Computed values

am-Al2O3 with a surface OH concentration of 7.2 per nm², C atom (bonded to H, O and 2 C) of intact adsorbed iPrOH, coverage 0.90 per nm² by HSE06 ΔSCF on r2SCAN+rVV10 geometries (remark: not checked against measurements; one small patch, and a learned potential made the glass; the surface is metastable, as it has a lower form) → core-level C 1s binding-energy shift (relative to C bonded to H, O and 2 C in gaseous iPrOH) 0.35 eV
silanol-terminated SiO2 (α-cristobalite, (101) face) with 4.9 single ≡Si–OH sites per nm², C atom (in C4H12N2Si; bonded to 3 H and N; one of 3 alike) of the adsorbed product of the step O-SiH(NMe2)2* + H → O-SiH(NMe2)(NMeCH2)* + H2 (earlier: SiH(NMe2)3 binds at O-H and loses NMe2 as HNMe2), coverage 0.61 per nm² by r2SCAN ΔSCF on r2SCAN+rVV10 geometries (remark: not checked against measurements; the product may have lower forms) → ΔEB(C 1s) relative to gas-phase 3DMAS (C bound to 3 H and N) 0.14 eV, initial-state C 1s CLS (ref.: C bonded to 3 H and N in gas-phase TDMAS, SiH(NMe2)3) 0.67 eV, final-state (screening) part of the C 1s shift (relative to C bonded to 3 H and N in gaseous SiH(NMe2)3) -0.53 eV
clean Ir(111), C atom (bonded to O and 2 C) of intact adsorbed acetone, coverage 0.98 per nm² by RPBE ΔSCF on r2SCAN+rVV10 geometries (remark: not checked against measurements) → core-level C 1s binding-energy shift (relative to C bonded to O and 2 C in gaseous acetone, after adding the adsorbate-free surface's work function) -2.36 eV
Ru(0001)-p(2×2)-O (θ = 1/4, hcp sites), C atom (bonded to 3 H and C) of intact adsorbed EtSH, coverage 0.99 per nm² by r2SCAN ΔSCF on r2SCAN+rVV10 geometries (remark: not checked against measurements) → core-level C 1s binding-energy shift (relative to C bonded to 3 H and C in gaseous EtSH, after adding the adsorbate-free surface's work function) -0.95 eV, initial-state part of the C 1s shift (relative to C bonded to 3 H and C in gaseous EtSH, after adding the adsorbate-free surface's work function) 0.95 eV, final-state (screening) part of the C 1s shift (relative to C bonded to 3 H and C in gaseous EtSH, after adding the adsorbate-free surface's work function) -1.90 eV
(111) surface of TiN with a full oxygen overlayer where the next nitrogen layer would lie and hydrogen on every third oxygen atom, C atom (in C7H18NSi, which has no bond to the surface; bonded to 3 H and Si; C-Si 1.85 Å; one of 2 alike) of reacted trimethyl(pyrrolidino)silane (turned into C7H18NSi (with H from the slab, with no bond to the surface)), coverage 1.08 per nm² by RPBE ΔSCF on r2SCAN+rVV10 geometries (remark: not checked against measurements; an idealized termination; other products may be lower; the hole is probably overscreened in this small cell; a charge-transfer final state, so the main line may lie higher) → core-level C 1s binding-energy shift (relative to C bonded to 3 H and Si in gaseous SiMe3(NC4H8), after adding the adsorbate-free surface's work function) -0.46 eV
clean m-ZrO2(-111), C atom (in C9H24HfN3; bonded to 3 H and N; one of 3 alike) of the adsorbed product of the step Hf(NEtMe)4 → Hf(NEtMe)3* + NEtMe*, coverage 0.75 per nm² by r2SCAN ΔSCF on r2SCAN+rVV10 geometries (remark: not checked against measurements; the product may have lower forms) → binding-energy offset of the C 1s photoemission line from that of C bonded to one N and 3 H in Hf(NMeEt)4 gas -0.16 eV, initial-state C 1s binding energy shift with respect to C bound to 3 H and N in gaseous TEMAH 0.98 eV, final-state component of ΔBE(C 1s) vs. C bound to 3 H and N in Hf(NEtMe)4(g) -1.14 eV
pristine RuAl(110), C atom (in C2H5S; bonded to 2 H, C and S) of reacted EtSH (split into C2H5S (on Ru) and H (on Ru)), coverage 1.00 per nm² by r2SCAN ΔSCF on r2SCAN+rVV10 geometries (remark: not checked against measurements; other products may be lower) → core-level C 1s binding-energy shift (relative to C bonded to 2 H, C and S in gaseous EtSH, after adding the adsorbate-free surface's work function) -2.29 eV, initial-state part of the C 1s shift (relative to C bonded to 2 H, C and S in gaseous EtSH, after adding the adsorbate-free surface's work function) 0.58 eV, final-state (screening) part of the C 1s shift (relative to C bonded to 2 H, C and S in gaseous EtSH, after adding the adsorbate-free surface's work function) -2.87 eV
clean Rh(111), C atom (bonded to 3 H and C) of intact adsorbed EtSH, coverage 1.01 per nm² by RPBE ΔSCF on r2SCAN+rVV10 geometries (remark: not checked against measurements; at best metastable, as a reacted form is lower; the hole is probably overscreened in this small cell) → core-level C 1s binding-energy shift (relative to C bonded to 3 H and C in gaseous EtSH, after adding the adsorbate-free surface's work function) -0.78 eV
fluorinated (-111) face of monoclinic-phase HfO2 carrying 18.3 fluorine atoms per square nanometer, C atom (bonded to 3 H and C; one of 2 alike) of intact adsorbed acetylacetone (enol), coverage 0.76 per nm² by HSE06 ΔSCF on r2SCAN+rVV10 geometries (remark: not checked against measurements; the surface is metastable, as it has a lower form; a bond of the surface opens) → carbon 1s core-electron binding energy shift (ΔCEBE) relative to the C site bonded to 3 H and one C in gaseous H(acac), 1.50 Å from its non-hydrogen neighbor 1.49 eV
(NH2 + H)/Si(100)-(2×1) (one pair per dimer, all NH2 on one side of the row), C atom (in CO; bonded to O, and to N and Si of the surface) of reacted CO (turned into CH2NO (with NH2 from the slab, on Si)), coverage 0.85 per nm² by r2SCAN ΔSCF on r2SCAN+rVV10 geometries (remark: not checked against measurements; other products may be lower; less sure, as electrons probably drifted into a level that the hole pulls down) → ΔEB(C 1s) relative to O-bonded C in CO gas -5.33 eV, electronic relaxation part of the carbon 1s XPS shift, referenced to C attached to O in CO vapour -4.71 eV
pristine NiAl(110), C atom (in CH3; bonded to 3 H, and to Al and 2 Ni of the surface) of reacted GaMe3 (split into C2H6Ga (on Ni) and CH3 (on Al and Ni)), coverage 1.08 per nm² by RPBE ΔSCF on r2SCAN+rVV10 geometries (remark: not checked against measurements; other products may be lower) → shift in carbon 1s binding energy from that of carbon bonded to 3 H and Ga in trimethylgallium vapour, on adding the work function of the surface without the adsorbate -0.83 eV
bare, unpassivated (001) surface of the C54 polymorph of TiSi2, C atom (bonded to H and 2 C; 3.3 Å above the adsorbate-free surface's top heavy atom) of intact adsorbed pyridine, coverage 0.64 per nm² by r2SCAN ΔSCF on r2SCAN+rVV10 geometries (remark: not checked against measurements; the thin slab distorts; the surface is metastable, as it has a lower form) → core-level C 1s binding-energy shift (relative to C bonded to H and 2 C in gaseous pyridine, 1.39 and 1.39 Å from its heavy neighbours, after adding the adsorbate-free surface's work function) -2.59 eV, initial-state part of the C 1s shift (relative to C bonded to H and 2 C in gaseous pyridine, 1.39 and 1.39 Å from its heavy neighbours, after adding the adsorbate-free surface's work function) 0.13 eV, final-state (screening) part of the C 1s shift (relative to C bonded to H and 2 C in gaseous pyridine, 1.39 and 1.39 Å from its heavy neighbours, after adding the adsorbate-free surface's work function) -2.72 eV